Simulation summary

According to SevenNet-l3i5 (machine-learned potential), LaYHf2O7 (Imma) has a frequency of the lowest Γ-point optical mode (negative values denote imaginary frequencies) of -86.97 cm^-1.

According to GGA-PBEsol, ordered Sc0.5In0.5N (R-3m) (+1% isotropic strain within the (0001) plane) has a frequency of the lowest Γ-point optical mode (negative values denote imaginary frequencies) of 101.1 cm^-1.

At the GGA-PBE level, YPdCd (F-43m) shows a frequency of the lowest Γ-point optical mode (negative values denote imaginary frequencies) of 111.8 cm^-1.

According to GGA-PBE, PbSnSSe (P4/mmm) has a frequency of the lowest Γ-point optical mode (negative values denote imaginary frequencies) of -104.3 cm^-1.